Simulation summary

When an N atom (in C8H25HfN4; bonded to H, 2 C and Hf; donating an H bond to N) of reacted Hf(NMe2)4 (turned into C8H25HfN4 (with H from the slab, on F)) on GaN(10-10), with one F on each top Ga and one H on each top N (coverage 1.01 per nm²) is calculated with PBEsol ΔSCF on r2SCAN+rVV10 geometries (remark: not checked against measurements; other products may be lower), the shift of the nitrogen 1s binding energy from that of nitrogen bonded to 2 C and one Hf in tetrakis(dimethylamino)hafnium vapour is 2.25 eV.

When an N atom (in C4H13N2O3Si; bonded to 2 C and Si; accepting an H bond from O) of the adsorbed product of the step O-SiH(NMe2)2* + O3 → O-Si(NMe2)2(OOOH)* (earlier: SiH(NMe2)3 binds at O-H and loses NMe2 as HNMe2) on α-cristobalite SiO₂(101) with 4.9 Q³ silanols/nm² (adsorbate coverage of 0.61 per nm²) is calculated with HSE06 ΔSCF on r2SCAN+rVV10 geometries (remark: not checked against measurements; the product may have lower forms), the N 1s CLS (ref.: N bonded to 2 C and Si in SiH(NMe2)3 gas) is 0.88 eV.